First-principles data

Q: What does r2SCAN + SOC give for Ca3Mn4Si4 [I-43m]?
A: The orbital magnetic moment of manganese with spins along the b axis is 0.007 Bohr magnetons, the orbital magnetic moment of silicon with spins along the b axis is -0.003 Bohr magnetons, the local orbital moment on Mn for spin quantisation along the a axis is 0.013 Bohr magnetons and the local orbital moment on Si for spin quantisation along the a axis is 0.000 Bohr magnetons.

Task: estimate the DFT-r2SCAN result for BaSc3(BO3)4 [R32].
Answer: occupied O 2p band centre relative to the VBM -2.59 eV

Task: estimate the r2SCAN + SOC result for MnGe2 [I4/mcm, no. 140].
Answer: MCA constant 0.36 MJ/m³ and E_MAE 0.10 meV per magnetic atom

Q: What does DFT-r2SCAN give for Mg3AuZn2 [P4/mmm, no. 123]?
A: The Au-site Vzz is -4.65 ×10²¹ V/m², the EFG asymmetry (Au) is 0.00, the Au quadrupolar coupling magnitude is 61.5 MHz and the max. NQR freq. (Au) is 30.8 MHz.